DFT results

formula & space group & system & theory & remark & result \\
\hline
infinite-layer LaNiO$_2$ & - & - & PBEsol+DMFT & - & largest lasting moment of a d shell in the paramagnet 0.803 μB; largest instantaneous moment of a d shell 1.082 μB \\
cubic CdO & No. 225 & Cu at the Cd position, 1 out of 16 & r2SCAN & - & density of states within about 0.4 eV of the Fermi level 0.094 states/eV per atom; spin polarisation near the Fermi level -9.53 %; net spin moment of the cell 1.016 μB; largest spin moment on one atom 0.652 μB \\
monoclinic BaCaLa$_2$Rh & No. 10 & Cd at the Ca position, 1 out of 6 & r2SCAN & - & substitution energy -0.2 eV \\
tetragonal PdCuSn & No. 139 & - & HSE06 & - & calculated band gap 0.0 eV \\
rhombohedral Ca$_3$N$_2$ & No. 167 & Bi at the Ca position, 1 out of 18 & PBEsol & - & calculated gap between filled and empty levels 0.131 eV \\
trigonal Ra$_4$Mg$_4$SbP$_3$H$_4$ & No. 156 & - & PET-MAD-S 1.6 (machine-learned potential) & - & shear modulus (Hill average) 18.22 GPa; Young's modulus (Hill average) 47.53 GPa; elastic constant C11 75.85 GPa; elastic constant C12 34.57 GPa; elastic constant C13 28.20 GPa; elastic constant C33 45.53 GPa \\
orthorhombic Ta$_2$NbW$_5$ & No. 25 & neutral W on the Ta site (12-fold site), supercell size: 32 atoms & HSE06 & - & density of states within about 0.4 eV of the Fermi level 0.615 states/eV per atom \\
(010) orthorhombic CaIr$_2$B$_2$ surface & No. 70 & 9.2-Å-thick slab & vdW-DF-cx & doubtful: it includes the strain energy of another functional's geometry & surface energy 2.3 J/m² \\